LaFePtGe$_{2}$ [I$\bar{4}$m2] ((001) in-plane biaxial strain of +3%) was studied in DFT (PBE), where its density of states within about 0.2 eV of the Fermi energy equals 0.756 states/eV per atom, its spin polarization near the Fermi level equals -35.43 %, its largest single-site spin moment (m$_{max}$) equals 2.270 μB, its energy relative to the unstrained structure equals 13.97 meV/atom and its mean biaxial stress (tension positive) equals 4.161 GPa.

Mn$_{6}$IrNi [P$\bar{6}$m2] was studied in r2SCAN meta-GGA (remark: doubtful: a missing or small moment may come from starting with too little spin, or none), where its E$_{f}$ equals 0.26 eV atom⁻¹.

Within DFT (PBE), Sb$_{2}$GeO$_{5}$ [Cmc2$_{1}$] (remark: doubtful: it includes the strain energy of another functional's geometry) is found to have an E$_{f}$ of -1.38 eV atom⁻¹.

Rb2VAs [P212121] was studied in DFT (PBE), where its magnetic moment equals 0.00 μ_B/atom.